First-principles data

Compound  Case  Theory  Remark  Enthalpy relative to the P63/mmc structure [meV/atom]
WC-type NbN  at 1.5 GPa  HSE  doubtful: it includes the strain energy of another functional's geometry  -275.9